Computed values

According to r2SCAN, trigonal Cd1 Hg1 S3 Zn1 (space group P3m1) (-1.2% biaxial strain in the (0001) plane) has a calculated band-gap energy of 0.8 eV.
According to r2SCAN+rVV10, trigonal Hf1 Se4 Sn1 (space group P-3m1) has a calculated band-gap energy of 0.8 eV.
At the PBEsol+D3(BJ) level, monoclinic Cd1 Mg1 O4 Zn2 (space group Cm) shows a calculated band-gap energy of 0.7 eV.
At the HSE06 level, demicheleite-(I) (bismuth sulfoiodide) shows a calculated band-gap energy of 2.4 eV. In the lab, BiSI (Pnma) shows an optical gap of 1.56 eV (light polarised E parallel to c).
At the r2SCAN+rVV10 level, monoclinic Hf1 Nb1 Se4 (space group P2/m) (at 1 GPa) shows a calculated band-gap energy of 0.0 eV.
According to PBEsol, trigonal Ga1 In3 N4 (space group P3m1) (+0.5% biaxial strain in the (0001) plane) has a calculated band-gap energy of 0.0 eV.
At the LAK level, tetragonal C3 Si2 (space group I-4m2) (-1.2% uniaxial strain along [001]) shows a calculated band-gap energy of 2.1 eV.
According to r2SCAN, orthorhombic Al1 As2 Li1 Pb1 (space group Pmmm) has a calculated band-gap energy of 0.0 eV.
According to HSE06@PBE, monoclinic Mg4 O8 Sn1 Zr1 (space group P2/m) (+3% biaxial strain in the (001) plane) has a calculated band-gap energy of 4.9 eV.
According to optB88-vdW, cubic perovskite PTO has a calculated band-gap energy of 1.6 eV.
According to LDA+U, TiMo2TaSe8 (space group Pmm2) has a calculated band-gap energy of 0.0 eV.
According to HSE06@PBE, 3R-molybdenum disulphide has a calculated band-gap energy of 1.2 eV.
At the PBEsol level, orthorhombic O2 Sn1 Zn1 (space group Imma) (at 6 GPa) shows a calculated band-gap energy of 0.7 eV.
At the PBE0@PBE level, orthorhombic HZO (HfZrO4) (space group Cmmm) shows a calculated band-gap energy of 6.4 eV.
At the WC level, trigonal In2 La1 O6 Sb1 (space group P-3m1) shows a calculated band-gap energy of 0.7 eV.
At the rev-vdW-DF2 level, tetragonal Cd1 S2 Sn1 (space group P4mm) (at 1 GPa) shows a calculated band-gap energy of 0.0 eV.